Calculated properties

Compound	System	Functional	Remark	Cell length a [Å]	c-axis lattice parameter [Å]
AlN, layered hexagonal, buckling suppressed by constraint, cation-site dopants Ca (8.33%) and Hf (8.33%)	epitaxial constraint: wurtzite-phase (0001), biaxial strain +3%, single quasirandom configuration, Al₄₀Ca₄Hf₄N₄₈	r2SCAN	not checked against measurements	3.303	4.402